Computed values

According to r²SCAN+rVV10, the monoclinic polymorph of ZrO₂ (space group P21/c) (pinned to the (011) surface mesh of the polar phase at -3% biaxial strain, own lowest-energy film orientation) (remark: not checked against measurements) has a shortest edge of the pseudocubic cell of 5.113 Å, a middle edge of the pseudocubic cell of 5.175 Å and a longest edge of the pseudocubic cell of 5.403 Å.

According to r²SCAN+rVV10, 12.5 cat.% Gd + 6.25 cat.% Ce co-doped tetragonal ZrO₂ (P42/nmc) with compensating O vacancies on 3.12% of O sites (zero stress, one Zr₂₆Gd₄Ce₂O₆₂ special quasirandom structure (SQS)) (remark: not checked against measurements) has a shortest edge of the pseudocubic cell of 5.151 Å, a middle edge of the pseudocubic cell of 5.169 Å and a longest edge of the pseudocubic cell of 5.195 Å.

According to LDA, O-deficient, La-doped monoclinic Hf₀.₅Zr₀.₅O₂ (P21/c), 12.5% of cation sites holding La and 3.12% of O sites empty for charge neutrality (Hf₁₄Zr₁₄La₄O₆₂ SQS supercell, one configuration, matched to the polar phase's (001) plane at -2% biaxial strain, own lowest-energy orientation) (remark: not checked against measurements) has a shortest edge of the pseudocubic cell of 4.966 Å, a middle edge of the pseudocubic cell of 5.123 Å and a longest edge of the pseudocubic cell of 5.384 Å.

At the r²SCAN level, antipolar orthorhombic Pbca HfO₂ with a lutetium cation fraction of 6.25% and a compensating oxygen-vacancy concentration of 1.56% of O sites (zero stress, one Hf₃₀Lu₂O₆₃ special quasirandom structure (SQS)) (remark: not checked against measurements) shows a shortest edge of the pseudocubic cell of 5.018 Å, a middle edge of the pseudocubic cell of 5.086 Å and a longest edge of the pseudocubic cell of 5.238 Å.

According to LDA, Ti-doped monoclinic HfO₂ (P21/c) with 6.25% of cation sites substituted (Hf₃₀Ti₂O₆₄ SQS supercell, one configuration, matched to the polar phase's (111) plane at -1% biaxial strain, own lowest-energy orientation) (remark: not checked against measurements; the monoclinic phase is strongly distorted) has a shortest edge of the pseudocubic cell of 4.979 Å, a middle edge of the pseudocubic cell of 5.092 Å and a longest edge of the pseudocubic cell of 5.301 Å.

At the LDA level, antipolar orthorhombic Pbca ZrO₂ with a beryllium cation fraction of 3.12% and a compensating oxygen-vacancy concentration of 1.56% of O sites (zero stress, one Zr₃₁BeO₆₃ special quasirandom structure (SQS)) (remark: not checked against measurements) shows a shortest edge of the pseudocubic cell of 4.973 Å, a middle edge of the pseudocubic cell of 5.039 Å and a longest edge of the pseudocubic cell of 5.217 Å.

At the HSE06 level, P21/c-phase Hf₀.₅Zr₀.₅O₂ with an uncompensated oxygen-vacancy concentration of 6.25% of oxygen sites (zero stress, one Hf₁₆Zr₁₆O₆₀ special quasirandom structure (SQS)) (remark: not checked against measurements) shows a shortest edge of the pseudocubic cell of 5.123 Å, a middle edge of the pseudocubic cell of 5.193 Å and a longest edge of the pseudocubic cell of 5.274 Å.

At the LDA level, antipolar orthorhombic Pbca HfO₂ with a dysprosium cation fraction of 12.5% and a compensating oxygen-vacancy concentration of 3.12% of O sites (zero stress, one Hf₂₈Dy₄O₆₂ special quasirandom structure (SQS)) (remark: not checked against measurements) shows a shortest edge of the pseudocubic cell of 5.000 Å, a middle edge of the pseudocubic cell of 5.063 Å and a longest edge of the pseudocubic cell of 5.197 Å.

According to PBEsol, non-polar orthorhombic (Pbcn) HfO2 with uncompensated vacancies on 3.12% of the O sites (lattice-matched to the (001) plane of the polar phase at 0% biaxial strain, in its own lowest-energy orientation, Hf₃₂O₆₂ supercell) (remark: not checked against measurements) has a shortest edge of the pseudocubic cell of 5.014 Å, a middle edge of the pseudocubic cell of 5.227 Å and a longest edge of the pseudocubic cell of 5.590 Å.

At the PBEsol level, antipolar orthorhombic (Pbca) Hf0.5Zr0.5O2 with Gd on 12.5% of the cation sites, Ti on 6.25% of the cation sites and compensating vacancies on 3.12% of the O sites (stress-free, one quasi-random Hf13Zr13Gd4Ti2O62 cell) (remark: not checked against measurements) shows a shortest edge of the pseudocubic cell of 5.054 Å, a middle edge of the pseudocubic cell of 5.114 Å and a longest edge of the pseudocubic cell of 5.245 Å.

At the r²SCAN level, polar orthorhombic (Pca21) HfO2 (clamped to the polar phase's (111) plane at +3% biaxial strain, in its own lowest orientation) (remark: not checked against measurements) shows a shortest edge of the pseudocubic cell of 5.095 Å, a middle edge of the pseudocubic cell of 5.105 Å and a longest edge of the pseudocubic cell of 5.326 Å.

At the r²SCAN level, charge-compensated Er-doped tetragonal Hf₀.₅Zr₀.₅O₂ (P42/nmc) with Er on 6.25% of cation sites and vacancies on 1.56% of O sites (Hf₁₅Zr₁₅Er₂O₆₃ SQS supercell, one configuration, matched to the polar phase's (001) plane at -2% biaxial strain, own lowest-energy orientation) (remark: not checked against measurements) shows a shortest edge of the pseudocubic cell of 4.964 Å, a middle edge of the pseudocubic cell of 5.139 Å and a longest edge of the pseudocubic cell of 5.171 Å.

At the r²SCAN level, antipolar orthorhombic Pbca ZrO₂ with a magnesium cation fraction of 3.12% and a compensating oxygen-vacancy concentration of 1.56% of O sites (Zr₃₁MgO₆₃ SQS supercell, one configuration, matched to the polar phase's (111) plane at -3% biaxial strain, own lowest-energy orientation) (remark: not checked against measurements) shows a shortest edge of the pseudocubic cell of 5.002 Å, a middle edge of the pseudocubic cell of 5.061 Å and a longest edge of the pseudocubic cell of 5.208 Å.

According to LDA, antipolar orthorhombic (Pbca) ZrO2 with Sn on 3.12% of the cation sites (stress-free, one quasi-random Zr31SnO64 cell) (remark: not checked against measurements) has a shortest edge of the pseudocubic cell of 4.986 Å, a middle edge of the pseudocubic cell of 5.031 Å and a longest edge of the pseudocubic cell of 5.210 Å.

According to r²SCAN+rVV10, monoclinic (P21/c) ZrO2 with N on 1.56% of the anion sites and F on 1.56% of the anion sites (no applied stress or strain, modeled with a Zr₃₂O₆₂NF cell) (remark: not checked against measurements) has a shortest edge of the pseudocubic cell of 5.141 Å, a middle edge of the pseudocubic cell of 5.226 Å and a longest edge of the pseudocubic cell of 5.306 Å.

At the r²SCAN+rVV10 level, O-deficient, La-doped monoclinic Hf₀.₅Zr₀.₅O₂ (P21/c), 6.25% of cation sites holding La and 1.56% of O sites empty for charge neutrality (Hf₁₅Zr₁₅La₂O₆₃ SQS supercell, one configuration, matched to the polar phase's (001) plane at -3% biaxial strain, own lowest-energy orientation) (remark: not checked against measurements) shows a shortest edge of the pseudocubic cell of 4.914 Å, a middle edge of the pseudocubic cell of 5.123 Å and a longest edge of the pseudocubic cell of 5.396 Å.

According to PBEsol, tetragonal P42/nmc ZrO₂ co-doped with Al on 3.12% of cation sites and F on 1.56% of anion sites (zero stress, one Zr₃₁AlO₆₃F special quasirandom structure (SQS)) (remark: not checked against measurements) has a shortest edge of the pseudocubic cell of 5.065 Å, a middle edge of the pseudocubic cell of 5.065 Å and a longest edge of the pseudocubic cell of 5.177 Å.

At the PBEsol level, charge-compensated Be-doped tetragonal ZrO₂ (P42/nmc) with Be on 9.38% of cation sites and vacancies on 4.69% of O sites (zero stress, one Zr₂₉Be₃O₆₁ special quasirandom structure (SQS)) (remark: not checked against measurements; the tetragonal cell is distorted, and is tetragonal only on average) shows a shortest edge of the pseudocubic cell of 5.075 Å, a middle edge of the pseudocubic cell of 5.100 Å and a longest edge of the pseudocubic cell of 5.118 Å.

At the LDA level, lanthanum- and tantalum-codoped HfO₂, space group Pbcn (No. 60), cation-site fractions 3.12% La and 3.12% Ta (zero stress, one Hf₃₀LaTaO₆₄ special quasirandom structure (SQS)) (remark: not checked against measurements) shows a shortest edge of the pseudocubic cell of 4.917 Å, a middle edge of the pseudocubic cell of 5.142 Å and a longest edge of the pseudocubic cell of 5.603 Å.

At the r²SCAN level, tetragonal (P42/nmc) ZrO2 with Ge on 18.8% of the cation sites (stress-free, one quasi-random Zr26Ge6O64 cell) (remark: not checked against measurements) shows a shortest edge of the pseudocubic cell of 5.028 Å, a middle edge of the pseudocubic cell of 5.045 Å and a longest edge of the pseudocubic cell of 5.274 Å.

At the LDA level, O-deficient, Ba-doped monoclinic ZrO₂ (P21/c), 3.12% of cation sites holding Ba and 1.56% of O sites empty for charge neutrality (Zr₃₁BaO₆₃ SQS supercell, one configuration, matched to the polar phase's (001) plane at +3% biaxial strain, own lowest-energy orientation) (remark: not checked against measurements) shows a shortest edge of the pseudocubic cell of 5.079 Å, a middle edge of the pseudocubic cell of 5.168 Å and a longest edge of the pseudocubic cell of 5.389 Å.

According to LDA, charge-compensated Tb-doped tetragonal HfO₂ (P42/nmc) with Tb on 12.5% of cation sites and vacancies on 3.12% of O sites (zero stress, one Hf₂₈Tb₄O₆₂ special quasirandom structure (SQS)) (remark: not checked against measurements; the tetragonal cell is distorted, and is tetragonal only on average) has a shortest edge of the pseudocubic cell of 5.060 Å, a middle edge of the pseudocubic cell of 5.061 Å and a longest edge of the pseudocubic cell of 5.078 Å.

According to r²SCAN+rVV10, Si-doped tetragonal ZrO₂ (P42/nmc) with 18.8% of the cation sites substituted (zero stress, one Zr₂₆Si₆O₆₄ special quasirandom structure (SQS)) (remark: not checked against measurements; the tetragonal cell is distorted, and is tetragonal only on average) has a shortest edge of the pseudocubic cell of 4.999 Å, a middle edge of the pseudocubic cell of 5.030 Å and a longest edge of the pseudocubic cell of 5.238 Å.

At the r²SCAN+rVV10 level, vacancy-compensated Al-doped Pca2₁ ZrO₂, Al on 6.25% of cation sites and vacancies on 1.56% of O sites (Zr₃₀Al₂O₆₃ SQS supercell, one configuration, matched to the polar phase's (001) plane at +3% biaxial strain, own lowest-energy orientation) (remark: not checked against measurements) shows a shortest edge of the pseudocubic cell of 4.953 Å, a middle edge of the pseudocubic cell of 5.195 Å and a longest edge of the pseudocubic cell of 5.414 Å.